First-principles data

We ran r²SCAN molecular dynamics on one impact of a neutral 35 eV Ar atom on bare Mo(110) (incident along the normal, aimed at a point 0.1 Å from the highest Mo atom, on a line that passes 0.10 Å from Mo at the top and 1.47 Å from Mo 2.1 Å below the top, slab at 0 K, depths below the host's highest atom, negative above it) (remark: one trajectory, not a mean) and found that its nearest-neighbor distance of the projectile at t = 34.5 fs is 2.32 angstrom, its nearest-neighbor distance of the projectile at t = 44.6 fs is 3.39 angstrom, its nearest-neighbor distance of the projectile at t = 54.7 fs is 3.82 angstrom and its nearest-neighbor distance of the projectile at t = 64.8 fs is 4.30 angstrom.